Simulation summary

| Formula | System | Functional | Ga–Cl distance (bond formed in the reaction) [Å] | MBO of the Ga–Cl bond that forms in the reaction |
|---|---|---|---|---|
| post-reactive complex for InCl3 + Ga(CH3)3 → In(CH3)Cl2 + Ga(CH3)2Cl (ligand exchange, gas phase) | singlet | ωB97X-D3(BJ) | 2.38 | 0.52 |